First-principles data

1. pristine TiN (100) facet, surface Ti atom (bonded to 5 N and H; 0.1 Å below the adsorbate-free surface's top heavy atom) beside the adsorbed product of the step SiH2(NEt2)2 → SiH2(NEt2)* + NEt2*, θ = 0.86 nm⁻²: r2SCAN ΔSCF on r2SCAN+rVV10 geometries (remark: its lab check passed, but had no case like this; the program warned about the relaxation's electronic state; the product may have lower forms) Ti 2p3/2 core-level shift with respect to the substrate line -0.12 eV, initial-state contribution to the Ti 2p3/2 core-level shift relative to the substrate peak -0.08 eV, screening component of the substrate-referenced titanium 2p3/2 binding-energy shift -0.04 eV
2. F-terminated rutile TiO2(110) (terminal F: 5.2 nm⁻², bridging F: 5.2 nm⁻²), surface Ti atom (bonded to 4 O and 2 F, and to O of the adsorbate; 1.5 Å below the adsorbate-free surface's top heavy atom) beside intact adsorbed MeOH, θ = 0.87 nm⁻²: HSE06 ΔSCF on r2SCAN+rVV10 geometries (remark: its lab check passed, but had no case like this; one of several forms of this termination; the surface is metastable, as it has a lower form; less sure, as electrons probably drifted into a level that the hole pulls down; less sure for a transition metal in a compound) Ti 2p3/2 core-level shift with respect to the substrate line 0.80 eV
3. bare (001) surface of C54-TiSi2, Ti atom (bonded to 4 Br, and to 2 Si and 2 Ti of the surface) of intact adsorbed TiBr4, θ = 0.64 nm⁻²: RPBE ΔSCF on r2SCAN+rVV10 geometries (remark: its lab check passed, but had no case like this; the thin slab distorts; the surface is metastable, as it has a lower form; partly dissociated, with a bond stretched by over 18%; less sure for a transition metal in a compound) Ti 2p3/2 core-level shift with respect to the substrate line 0.93 eV